When an adsorbed layer of oxygen atoms on ScSi(010) (Sc/Si-terminated, unit cell with c < a < b) (A = 1.16 nm²) is calculated with rev-vdW-DF2 (remark: the surface itself rearranges; the program warned about an electronic state), the WF at 14.6 per nm² is 4.59 eV and the mean atoms-in-molecules (Bader) net charge per adsorbate at 14.6 per square nanometre is -1.45 e.
When the aqueous reaction H8F2O5Si5 (SMILES F[Si]1(F)O[SiH2]O[SiH2]O[SiH2]O[SiH2]O1) + H2O → SiF2(OH)(OSiH2OSiH2OSiH2OSiH2OH) (un-ionized molecules at 1 M in pure water, without explicit solvation) is calculated with PBE0-D3(BJ)/SMD//B3LYP-D4 (remark: checked against only a few measurements), the change in Gibbs energy on reaction at 25 °C is 21.4 kJ mol⁻¹.
We ran RPBE//rev-vdW-DF2 on the bond scission of adsorbed CF2C(O)CCO that gives CFC(O)CCO* and F* on copper (111) (remark: not checked against measurements) and found that its reaction energy with each species adsorbed separately is -0.02 eV.
When C_Si in β-Si3N4 (P6_3/m, No. 176) (charge state +1, total spin 1/2, point group approx. Cs) is calculated with PBEsol on HSE06 geometries, the spin population summed over all C atoms is 0.00 electrons, the spin population summed over all N atoms is 0.97 electrons and the spin population summed over all Si atoms is 0.03 electrons.
When a C atom (bonded to H and 2 C, and to Ti of the surface; C-C 1.48 Å, C-surface Ti 2.26 Å) of intact adsorbed pyridine on bare TiN(100) (coverage 0.86 per nm²) is calculated with r2SCAN+rVV10, the bond length d(C-H) is 1.09 Å and the z − z(top heavy atom of the adsorbate-free surface) is 2.2 Å.
We ran HSE06 ΔSCF on r2SCAN geometries on an In atom (neighbours O at 2.04, 2.04, 2.14, 2.15 and 2.31 Å; nearest metal Ga at 2.84 Å; 2.7 Å from the defect) at interstitial H (charge +1; as a hydroxyl; nearest metals Ga at 2.4 Å, Ga at 2.6 Å, In at 2.7 Å, In at 2.8 Å and In at 2.8 Å) in InGaZnO4 with an amorphous structure (remark: not checked against measurements; a learned potential made the glass; without the cell's charged background, about 0.2 eV higher per unit of positive charge) and found that its indium 3d core-level binding energy minus its mean value in the film without defects is 0.68 eV.
We ran CCSD(T)//ωB97X-D3(BJ) on Cl⁺ fragment ion production via e⁻ + AlCl2(NSi2H6) → AlCl(NSi2H6) + Cl⁺ + 2e⁻ in the gas phase (remark: not checked against measurements) and found that its 0 K thermochemical limit for the reaction is 17.94 eV.
We ran r2SCAN+rVV10 on the band of the bend of OH bonded to Si (mixed with the motion of the slab's own bonds; the higher in wavenumber of 2 such; one mode per cell) at the reacting site before the step O-H* + SiH3(NiPr2) → O-SiH3* + HNiPr2 on alpha-cristobalite SiO2 (101) surface carrying 4.9 × 10¹⁴ single silanols/cm² (simulation cell of 1.6 nm²) and found that its proportion of the band due to the named motion is 71 %.
We ran rev-vdW-DF2 on r2SCAN+rVV10 geometries on the reaction Hf-O + H2 → Hf-H + H-O of one molecule with one Hf-O bond in amorphous HfO2 (at one 2.17 Å bond picked as typical, with the attacked Hf bonded to 7 O, and the leaving O to 4 Hf at angles of 101°, 106° and 130° to the bond) (remark: barely checked against measurements; a learned potential made the glass; probably about 0.2 eV too low, to judge by coupled cluster on molecules; the search is unsure in glasses with a metal; the attacked bond doesn't fully break) and found that its TS energy (relative to the isolated molecule and bare glass) is 2.26 eV and its E_a (from the molecule's lowest state next to the bond) is 1.82 eV.
We ran RPBE//rev-vdW-DF2 on the reaction Rh(acac)(cod)* + O* → Rh(cod)* + CH3C(O)2CHC(CH3)O* on Rh(111) (acac: acetylacetonate, cod: 1,5-cyclooctadiene) (remark: this method puts whole depositions too far uphill) and found that its reaction energy with each species adsorbed separately is 0.32 eV.
When Sc at the Σ5 (210)[001] symmetric tilt grain boundary in fcc Ir (substituted for Ir, areal solute concentration 3.03 atoms/nm²) is calculated with LAK + Landauer transport (remark: the same calculation in r2SCAN missed its lab check on pure metals' clean boundaries; may not be converged), the solute-induced increase in specific grain boundary resistance is 0.179 fΩ m², the resistance–area product (RA) is 0.664 fΩ m², the R̄ is 57.3 % and the conductance per area from the Landauer formula is 0.8624 ×10¹⁵ S/m².
When LuMo6Se8 Chevrel phase (r²SCAN geometry) is calculated with r2SCAN with spin–orbit coupling + Boltzmann transport with a constant relaxation time (remark: the same calculation in r2SCAN missed its lab check on Hall coefficients for a constant mean free path; the mean Hall coefficient's sign depends on the scattering that is assumed; so anisotropic that a polycrystal's value can lie far from the mean), the low-field Hall coefficient R_0 for H ∥ a at T = 295 K is 13.4 ×10⁻¹⁰ m³/C, the R_H (ordinary, B → 0, B ∥ c, T = 295 K, negative if electron-like) is -17.8 ×10⁻¹⁰ m³/C and the 295 K ordinary Hall coeff. (low field, avg. over directions, − for electrons, + for holes) is 2.99 ×10⁻¹⁰ m³/C.
We ran r2SCAN+rVV10 on the reaction NH3(g) → NH2* + H* (dissociative adsorption; NH2 goes to the Si adatom and H to the Si rest atom) at an adatom and the nearest rest atom (bare Si and bare Si) on clean Si(111)-2×2 with adatoms (simulation cell of area 1.54 nm²) and found that its saddle-point distance R(N···Si) of the bond formed in the reaction is 1.87 Å, its saddle-point distance R(H···Si) of the bond formed in the reaction is 1.83 Å, its TS bond length of the scissile N-H bond is 1.37 Å and its TS imaginary frequency (lower bound) is 1250 1/cm.
We ran r2SCAN + transition-state theory with a kT/h prefactor on a regular O atom near the interface of amorphous SiO2 on β-Ga2O3(-201) (1.3 Å into the amorphous SiO2 from interface 2, total charge +1, reaction: among the atoms of O-H, a step that breaks Ga-O, Ga-O and O-H and forms O-H) (remark: one path at one site in one model; a more direct path may be much lower; not checked against measurements) and found that its decadic logarithm of the forward rate constant in 1/s, corrected for zero-point energy, at 125 °C is 5.1 and its decadic logarithm of the forward rate constant in 1/s, corrected for zero-point energy, at 400 °C is 8.5.
When the gas-phase reaction Zr(OMe)4(OH2) → Zr(OMe)4 + H2O is calculated with a collision-limit estimate on ωB97M-V//PBE0-D3(BJ) (remark: not checked against measurements; at the collision or kT/h limit), the log10(k∞,max/s⁻¹) at 400 °C is 13.1.
We ran r2SCAN+rVV10//rev-vdW-DF2 on MoOCl2_ads → MoOCl_ads + Cl_ads on silicon-terminated tetragonal MoSi2(112) (remark: the same calculation in rev-vdW-DF2 missed its lab check) and found that its reaction barrier measured from the adsorbed reactant is 0.14 eV.
When an O atom (bonded to 3 In; 3.54 Å from the defect) at an O vacancy (charge +2; the missing O was bonded to 4 In; nearest metals In at 2.3 Å, In at 2.4 Å, In at 2.4 Å, In at 2.8 Å and In at 3.4 Å) in amorphous In-Ga-Zn oxide (In:Ga:Zn = 10:1:1) is calculated with HSE06 on r2SCAN geometries (remark: such values missed their lab check; a learned potential made the glass; the sign means little, as η is near 1), the ¹⁷O C_Q is -2.64 MHz.
We ran r2SCAN+rVV10//rev-vdW-DF2 on CHCCHCCCHCHO/Ru(10-11) (remark: the same calculation in rev-vdW-DF2 missed its lab check on binding energies) and found that its Gibbs adsorption energy within the harmonic approximation at 200 °C and 10 Pa is -6.81 eV, its Gibbs adsorption energy within the harmonic approximation at 300 °C and 10 Pa is -6.45 eV and its Gibbs adsorption energy within the harmonic approximation at 400 °C and 10 Pa is -6.09 eV.
We ran r2SCAN+rVV10 on the removal of one surface atom as Mo(g) on bare Mo(110) (0.84 nm² cell) (remark: not checked against measurements; an upper bound) and found that its ΔE_rem (minimum over sites found, any ligands supplied by the surface) is 7.62 eV.
When polar Pca2₁ orthorhombic Hf0.5Zr0.5O2 (Hf16Zr16O64 SQS (one configuration), (101) film, in-plane strain +3% biaxial, single domain, long axis labelled 1, polarization axis labelled 3 with its sense taken from the fluorite parent) is calculated with DFT-PBEsol (remark: not checked against measurements), the elastic modulus C44 is 71 GPa, the elastic modulus C55 is 32 GPa and the elastic modulus C66 is 93 GPa.
We ran rev-vdW-DF2 on atomic Pt adsorbed on Pt(111) (remark: this method missed its lab check) and found that its E_f vs. bulk Pt is 1.16 eV.
We ran DFT (LDA) on rock-salt MgO with 4 Sr for Mg in 16 formula units (one quasi-random cell, stress-free) (remark: not checked against measurements) and found that its energy relative to 0.75 rock-salt MgO + 0.25 rock-salt SrO is 389.2 meV per formula unit.
When the aqueous half-reaction [Sb(OH)5(H2O)] + 2 H⁺ + 2 e⁻ ⇌ [Sb(OH)3] + 3 H2O is calculated with r2SCAN-D4/SMD//B3LYP-D4 with 12 explicit outer waters (remark: the method's mean absolute error on like measurements is 0.30 V), the standard reduction potential vs. SHE is 0.47 V.
When the reaction C5H9O2* + H2 → tBuCOOH + H* at a full inhibitor layer of pivalic acid (bound by tBuCOOH + OH* → C5H9O2* + H2O; 3.6 per nm²) on a-Al2O3 (7.2 OH/nm²) (supercell area of 1.11 nm²) is calculated with r2SCAN+rVV10 (remark: one patch of a glass that a learned potential made; the slab has a lower form), the transition-state Bader charge of the reacting Al atom is 2.59 e.
When the conversion of adsorbed MoO(NH2)(OH) to adsorbed MoO(H2O)(NH) on Mo/N-terminated β-Mo2N(001) is calculated with rev-vdW-DF2, the transition-state N–H bond length for the bond being broken is 1.37 Å, the H···O distance in the TS geometry (bond making) is 1.18 Å, the TS imaginary mode frequency with a frozen slab (absolute value) is 1176 1/cm, the q_ads(TS), net Bader charge is -0.80 e and the ZPE difference between transition state and initial state is -0.16 eV.
When B_Y in YAG (Y3Al5O12) (Ia-3d, No. 230) is calculated with DD-RSH-CAM (remark: the carriers may be the host's own; a charge may not be stable), the lowest value of q among the stable charge states is -2 e.
When an O atom (neighbours Zn at 1.98 Å (which has 5 O), Zn at 2.05 Å (4 O), In at 2.08 Å (6 O), In at 2.11 Å (5 O)) in amorphous oxide of In and Zn in the atomic ratio 1:1 (pristine, quenched model 2, 1 eV broadening, energies calibrated against the measured ZnO peak) is calculated with r2SCAN with a full core hole (remark: such values missed their lab check; a learned potential made the glass), the oxygen K-edge photoabsorption onset (defined by σ reaching 0.25 Mb) is 532.04 eV, the normalized first moment of the O K-edge XAS spectrum over 528–548 eV is 538.59 eV, the O K-edge XAS peak position (1st of 3 peaks) is 533.3 eV, the energy of the 2nd of 3 peaks in the O K-edge XANES is 535.3 eV and the O K-edge absorption peak energy (3rd of 3 peaks) is 538.5 eV.
When the gas-phase dissociative ionization e⁻ + BH2(OtBu) → BH2 + OtBu⁺ (rearranged) + 2 e⁻ is calculated with B2GP-PLYP-D3(BJ)//ωB97X-D3(BJ) (remark: not checked against measurements), the 0 K thermochemical limit for the reaction is 11.81 eV.
When an Al atom (bonded to 3 C, and to 2 Ni of the surface) of intact adsorbed AlMe3 on clean NiSi(010) (Pnma setting, b the shortest axis) (θ = 0.89 nm⁻²) is calculated with r2SCAN ΔSCF on r2SCAN+rVV10 geometries (remark: not checked against measurements; the thin slab distorts; the surface is metastable, as it has a lower form; at best metastable, as a reacted form is lower), the core-level Al 2p3/2 binding-energy shift (relative to Al bonded to 3 C in gaseous AlMe3, after adding the adsorbate-free surface's work function) is -1.73 eV, the initial-state part of the Al 2p3/2 shift (relative to Al bonded to 3 C in gaseous AlMe3, after adding the adsorbate-free surface's work function) is 1.16 eV and the final-state (screening) part of the Al 2p3/2 shift (relative to Al bonded to 3 C in gaseous AlMe3, after adding the adsorbate-free surface's work function) is -2.89 eV.
We ran r2SCAN + Landauer transport on Co substituting for Si at the asymmetric 61.9° grain boundary (1 -5 5)/(-7 -1 1) (Σ17) in fluorite CoSi2 (lowest arrangement found, 1.98 antisite atoms per nm²) (remark: this method missed its lab check on pure metals' clean boundaries; may depend on the cell's size; without spin, though a magnetic state lies lower; may not be converged) and found that its resistance–area product (RA) is 2.99 fΩ m², its mean electron reflectance with the (1 -5 5) grain as the incident side is 70.5 %, its mean electron reflectance with the (-7 -1 1) grain as the incident side is 70.2 % and its conductance per area from the Landauer formula is 0.2357 ×10¹⁵ S/m².
When an O atom (of a hydroxyl; neighbours Ga at 1.95 Å (which has 3 O), In at 2.15 Å (6 O); H at 0.988 Å; 0.99 Å from the defect) at interstitial H (charge -1; as a hydroxyl; nearest metals Ga at 2.4 Å, In at 2.7 Å, In at 2.8 Å, Ga at 3.1 Å and Zn at 3.4 Å) in non-crystalline In–Ga–Zn oxide with [In]:[Ga]:[Zn] = 1:3:2 is calculated with HSE06 ΔSCF on r2SCAN geometries (remark: a learned potential made the glass; metals trap two of the electrons, and in HSE06 such forms are almost never as stable as charge +1; without the cell's charged background, about 0.2 eV higher per unit of positive charge), the oxygen 1s core-level binding energy minus its mean value in the film without defects is 0.68 eV.
When the reconstructed fluorinated wurtzite ZnO(10-10) surface bearing F, after adsorption of 3.0 HF molecules per nm² (cell area 1.34 nm²) is calculated with rev-vdW-DF2//r2SCAN+rVV10 (remark: a rebuilt layer, which a real surface needn't reach), the ΔE_vac vs. the unmodified surface (referenced to the potential deep in the slab) is -0.48 eV.